Q: What does rev-vdW-DF2 give for BCl* → B* + Cl* on Mo(321)?
A: The B-Cl distance in the transition state (breaking bond) is 2.16 Å, the magnitude of the transition state's imaginary frequency (rigid slab) is 104 cm-1, the net Bader charge on the adsorbate in the transition state is -1.00 e and the zero-point correction to the forward barrier is -0.01 eV.

Q: What does rev-vdW-DF2 give for the reaction BHCl2* → BHCl* + Cl* on Ir(111)?
A: The B-Cl distance in the transition state (breaking bond) is 2.31 Å, the magnitude of the transition state's imaginary frequency (rigid slab) is 147 cm-1, the net Bader charge on the adsorbate in the transition state is -0.18 e and the zero-point correction to the forward barrier is -0.02 eV.

Q: What does rev-vdW-DF2 give for BHCl2* dissociation to BHCl* + Cl* at the (111) surface of nickel?
A: The B-Cl distance in the transition state (breaking bond) is 2.08 Å, the magnitude of the transition state's imaginary frequency (rigid slab) is 116 cm-1, the net Bader charge on the adsorbate in the transition state is -0.45 e and the zero-point correction to the forward barrier is -0.02 eV.

Task: estimate the rev-vdW-DF2 result for BHCl* dissociation to BH* + Cl* at the (211) surface of rhodium.
Answer: B-Cl distance in the transition state (breaking bond) 2.52 Å, magnitude of the transition state's imaginary frequency (rigid slab) 99 cm-1, net Bader charge on the adsorbate in the transition state -0.15 e and zero-point correction to the forward barrier -0.01 eV